Simulation summary

* Rb$_{2}$CuF$_{5}$ (P4/mmm, #123), neutral Cu vacancy defect, supercell size: 32 atoms: r²SCAN (remark: doubtful: the moment doesn't fit the electron count, so bands are partly filled on this k-mesh) net μ$_{spin}$ per cell 1.283 μ_B, maximum spin magnetic moment on a single atom 1.128 μ_B
* InGa$_{2}$AlAs$_{4}$ (C2, #5): PBEsol m$_{e}$* 0.04 m_e
* jacobsite (Mn ferrite): HSE03 mean density of states in a window of roughly ±0.4 eV centred on E$_{F}$ 0.003 states/eV per atom, maximum spin magnetic moment on a single atom 4.330 μ_B [measured: ordered moment 4.6 μB (spinel, for Mn, 4.2 K, tetrahedral A site, neutron diffraction)]
* MoPd5, (10-10) film, about 8 Å thick ({11-20} on the underlying hexagonal axes), with Pt for the outermost Pd: HSE06 work function Φ 5.26 eV
* 1T-palladium diselenide, two-dimensional structure, 1 monolayer: r2SCAN+rVV10 ionization energy 5.71 eV
* Ga$_{2}$AlInAs$_{2}$Sb$_{2}$ (C2/m, #12): r²SCAN density 5.026 g/cm3, mean distance to the closest neighbouring atom 2.569 angstrom, cell parameter a 14.82 angstrom, cell length b 8.521 angstrom, lattice constant c 8.647 angstrom, conventional-cell β 125.3 °
* Ba2CoB2O6 (C2/m): r²SCAN (remark: not the ground state) maximum spin magnetic moment on a single atom 2.662 μ_B
* NbGaF6 (P312), neutral F vacancy, 24-atom cell: PBEsol (remark: doubtful: differences from other cells or methods may come from unequal k-meshes, smearings or other settings) maximum spin magnetic moment on a single atom 0.486 μ_B
* L12 TaCo$_{3}$ (Pm$\bar{3}$m, #221), Sn incorporated on the Ta sublattice, 1 in every 8 substituted: r2SCAN+rVV10 substitution energy 1.67 eV
* HMnOCl (Cmc2$_{1}$, #36), neutral O vacancy defect, supercell size: 32 atoms: r2SCAN+rVV10 net μ$_{spin}$ per cell 0.000 μ_B, maximum spin magnetic moment on a single atom 4.391 μ_B
* Au2AgCuIn (R3m), (11-20) surface, 4.5 Å film: r²SCAN mean density of states in a window of roughly ±0.2 eV centred on E$_{F}$ 0.323 states/eV per atom
* Si2C (I-4m2), (100) surface, 9.7 Å film: r²SCAN computed energy gap 0.00 eV
* In6As5Sb (C2), Fe substituting for In (next to 4 As), 1 in 24: r²SCAN net μ$_{spin}$ per cell 5.003 μ_B, maximum spin magnetic moment on a single atom 3.522 μ_B
* Cu$_{2}$InAlS$_{4}$ (I$\bar{4}$2m, #121): HSE06 computed lowest direct bandgap 1.794 eV
* Ti$_{2}$ZnGe$_{3}$ (Amm2, #38), (010) surface plane, film thickness 5.5 Å: HSE06 (remark: doubtful: the cells may differ in a second way, such as a distortion that only some of them made, so their differences needn't come from the stated change) mean density of states in a window of roughly ±0.2 eV centred on E$_{F}$ 0.562 states/eV per atom
* Ga$_{3}$Al$_{4}$P$_{4}$As$_{3}$ (R3m, #160), Sb incorporated on the P sublattice (site 2 of 4), 1 in every 12 substituted: r²SCAN computed maximum bandgap in the neighbourhood of the Fermi energy 1.626 eV, computed ε(lowest unoccupied) − ε(highest occupied) 1.626 eV
* ZrTi$_{3}$Co$_{2}$Ge$_{2}$ (Pm, #6): PBEsol volume per atom 15.1 Å^3/atom
* FePt4 (I4/m), (110) surface, 4.3 Å film: r²SCAN work function Φ 5.51 eV
* CaZnGe (P$\bar{6}$2m, #189), (10$\bar{1}$0) surface plane, film thickness 11.9 Å: HSE06 computed energy gap 0.00 eV
* TaGe$_{2}$ (tantalum digermanide) (P3$_{2}$12, #153), Mo incorporated on the Ta sublattice, 1 in every 9 substituted: PET-OMAD-S (machine-learned potential) substitution energy 0.38 eV
* Sr$_{4}$AlGa$_{5}$ (Amm2, #38): r²SCAN volume per atom 28.2 Å^3/atom
* Sb$_{3}$Se$_{4}$ (R$\bar{3}$m, #166), S incorporated on the Se sublattice (3-fold site), 1 in every 16 substituted: r2SCAN+D3(BJ) substitution energy -0.01 eV
* Sn$_{2}$Si$_{5}$ (P1, #1), P incorporated on the Si sublattice (site 7 of 10), 1 in every 20 substituted: SCAN mean density of states in a window of roughly ±0.4 eV centred on E$_{F}$ 0.189 states/eV per atom
* Ag$_{3}$CuAl$_{3}$ (I4mm, #107), Li incorporated on the Ag sublattice (next to 4 Ag, 5 Al and 4 Cu), 1 in every 15 substituted: r²SCAN substitution energy -0.54 eV
* Cr$_{3}$N$_{2}$, (0001) thin film, approx. thickness 7 Å, C instead of the outermost N: TM mean density of states in a window of roughly ±0.2 eV centred on E$_{F}$ 0.980 states/eV per atom
* HfTiTe4 (Imma), Nb substituting for Hf, 1 in 4: vdW-DF3-opt2 (remark: doubtful: it includes the strain energy of another functional's geometry) substitution energy 1.41 eV
* Hf4C2AsTe (P-6m2), Ti substituting for Hf (site 1 of 2), 1 in 16: HSE06 mean density of states in a window of roughly ±0.4 eV centred on E$_{F}$ 0.250 states/eV per atom
* Sn$_{2}$S$_{3}$Se (Cm, #8), two-dimensional structure, thickness of 2 layers: r2SCAN+D3(BJ) computed lowest direct bandgap 1.424 eV
* Nb$_{5}$GaSn$_{2}$ (C2/c, #15), (001) surface plane, film thickness 11.5 Å: HSE06 mean density of states in a window of roughly ±0.2 eV centred on E$_{F}$ 0.499 states/eV per atom
* Ag$_{4}$SiGeTe$_{6}$ (Cm, #8): HSE06 density 5.782 g/cm3, mean distance to the closest neighbouring atom 2.617 angstrom, cell parameter a 7.734 angstrom, cell length b 13.30 angstrom, lattice constant c 7.247 angstrom, conventional-cell β 90.22 °
* Y$_{3}$AuAl$_{3}$Si$_{2}$ (P31m, #157): rev-vdW-DF2 mean density of states in a window of roughly ±0.4 eV centred on E$_{F}$ 0.454 states/eV per atom
* CaMg14Hf (P-6m2), neutral Mg vacancy (next to 12 Mg), 32-atom cell: r²SCAN mean outward relaxation of the nearest neighbours around the defect -0.029 angstrom, max. displacement of host atoms 0.077 angstrom